Computed values

Task: estimate the HSE06 on r2SCAN geometries result for an O atom (bonded to 1 In, 2 Ga and 1 Zn at 1.83 to 2.35 Å) in a-InGaZnO4 (low density, 4.75 g/cc) (defect-free, quenched sample 7) (remark: such values missed their lab check; a learned potential made the glass).
Answer: ¹⁷O C_Q -3.92 MHz